Calculated properties

Formula & Space group & System & Theory & Remark & Result \\
\hline
cubic SiN$_{2}$ & Pa$\bar{3}$ & P$_{\mathrm{N}}$ center & r²SCAN with HSE06 band edges & further charges may be stable & unpaired electron number in the q = +2 state 2; unpaired electron number in the q = +1 state 1; unpaired electron number in the q = 0 state 0.00 \\
hexagonal La$_{3}$CuGeS$_{7}$ & P6$_{3}$ & Sb$_{\mathrm{Ge}}$ center & r²SCAN with HSE06 band edges & - & unpaired electron number in the q = +1 state 0.00; unpaired electron number in the q = 0 state 1; unpaired electron number in the q = -1 state 0.00 \\
hexagonal Ba$_{12}$Cl$_{5}$F$_{19}$ & P$\bar{6}$2m & (10$\bar{1}$0) face, terminated by F over BaF and, on the other side, terminated by Cl over Ba & r2SCAN & - & average surface energy 0.47 J/m^2; height of occupied surface states above the valence-band maximum (VBM) 0.51 eV; mean direction-averaged surface stress (tensile positive) 0.2 N/m \\
tetragonal TlCu$_{4}$Se$_{3}$ & P4/mmm & (0 0 1) face, terminated by a half-occupied layer of Tl over Se & r2SCAN & - & workfunction 3.57 eV \\
half-Heusler TiIrSb & - & (1 0 0) face, terminated by Ir over TiSb and, on the other side, terminated by TiSb over Ir & r2SCAN & - & average surface energy 2.19 J/m^2; mean direction-averaged surface stress (tensile positive) 1.7 N/m \\
Ti2V3C4 & C2/m & (31-2) surface, ending in Ti2V3C4 over Ti2V3C4 & r2SCAN & - & surface formation energy 1.81 J/m^2 \\
La2O3 & - & Mg migration by the vacancy mechanism, hexagonal, on La's site, paired with a vacancy of La, charge -4 & r2SCAN & The guest and the vacancy have formal charges of one sign, so they may repel, and be kept together only by the definition; this method missed its lab check & (0 0 1) in-plane migration barrier 1.43 eV \\
hexagonal BaAgSb & P6$_{3}$/mmc & Ag$_{\mathrm{i}}$ center & DD-RSH-CAM & - & E(+/0) - E$_{VBM}$ 0.43 eV; E$_{CBM}$ - E(+/0) 0.00 eV \\
CuAl2-type Zr$_{2}$Fe & - & (1 0 1) face, terminated by Zr over Fe & r2SCAN & - & local magnetic moment of the topmost Fe atoms 2.41 μB \\
cubic MgCd$_{3}$Se$_{4}$ & P$\bar{4}$3m & In$_{\mathrm{Cd}}$ center & DD-RSH-CAM & - & E(+/0) - E$_{VBM}$ 2.61 eV; E$_{CBM}$ - E(+/0) 0.03 eV \\
monoclinic HfO2 & P21/c & In on Hf's site next to interstitial Cu & HSE06 & the host may rearrange around In_Hf–Cu_i(-3); some electrons of In_Hf–Cu_i(-3) may be the host's own; a lower state of In_Hf–Cu_i(-3) may be missing; shallow levels aren't counted & lowest stable charge state q$_{min}$ -3 e \\
α-aluminum oxide & R$\bar{3}$c & Y$_{\mathrm{Al}}$-Y$_{\mathrm{Al}}$ pair & PBE0 & - & E(2+/+) - E$_{VBM}$ 0.57 eV; E(+/0) - E$_{VBM}$ 0.95 eV; E(0/-) - E$_{VBM}$ 8.26 eV \\